At the PET-OMat-S (machine-learned potential) level, Nb4CN3 (Pm-3m) shows a volume of 11.2 A^3/atom.
At the DFT-r2SCAN level, SrHfMn2Ga10 (Pmmm) shows a density of states within about 0.4 eV of the Fermi energy of 0.551 states/eV per atom.
At the PBE0 level, In4AlP2Sb3 (Imm2) shows a calculated bandgap of 1.19 eV.
According to PET-OMat-S (machine-learned potential), MnFe2Co (Pmmm) has an E_f of 0.05 eV/atom.
At the DFT-PBEsol level, Co2SSb2O (Pm) (remark: doubtful) shows a density of states within about 0.2 eV of the Fermi energy of 0.243 states/eV per atom.
At the PET-MAD-S 1.6 (machine-learned potential) level, ordered Ga0.5Al0.5P (P3m1) (-0.8% strain applied along the [0001] axis) shows a lowest zone-center optical phonon frequency (negative if imaginary) of 96.41 1/cm.
At the DFT-PBE level, GaAl2As3 (P3m1) (using the GaAl2P3 cell parameters) shows an average nearest-neighbor distance of 2.383 Å and an average As-site bond length (4 nearest neighbors) of 2.384 Å.
According to PBE0, ScInO3 (R3c) (-1.5% isotropic strain within the (0001) plane) has a calculated Eg^dir of 5.026 eV.
According to PET-OMAD-S (machine-learned potential), Nb2Ti3W3N8 (P3m1) (+1% isotropic strain within the (0001) plane) has a strain energy per atom of 3.611 meV/atom and an average in-plane stress (tensile positive) of 5.711 GPa.
At the SevenNet-l3i5+D3(BJ) (machine-learned potential) level, MgZn5O6 (R3) shows a lowest zone-center optical phonon frequency (negative if imaginary) of 95.26 1/cm.
According to DFT (LDA), rock salt niobium carbide (Fm-3m) has a density of states within about 0.2 eV of the Fermi energy of 0.357 states/eV per atom and an average band velocity magnitude at EF of 8.241 10⁵ m/s.
At the MACE-MPA-0 (machine-learned potential) level, CrPtSe2 (P-3m1) shows an E_f of -0.16 eV/atom.
According to DFT-PBEsol, Hf2TaNb2C5 (C2/m) has a calculated bandgap of 0.00 eV.
At the PET-OMat-S (machine-learned potential) level, Ni2AuSn (Fm-3m) shows a volume of 14.8 A^3/atom.
At the SevenNet-l3i5 (machine-learned potential) level, Ni3Pd (P63/mmc) shows a K0 of 190 GPa.
According to DFT-PBE, a sheet of SnPtS4 (-1% biaxial strain in its plane) has an average nearest-neighbor distance of 2.431 Å, a thickness between the outermost atoms of 2.842 Å, a shortest S–X distance (X in the first shell) of 2.403 Å and a longest S bond length in the first coordination shell of 2.577 Å.